Compound; System; Functional; Remark; Defect level (+1/0) above E_V of 4H-SiC [eV]
an O vacancy with added N near the interface of SiO2 on the polar faces of 4H-SiC; 0.9 Å into the amorphous SiO2 from interface 1, the Si face, (0001), of 4H-SiC against SiO2; DFT-r2SCAN; "one site in one model; one charge is only metastable; its rebonding leaves an atom further out short of a bond; the same calculation in HSE06 missed its lab check"; -0.56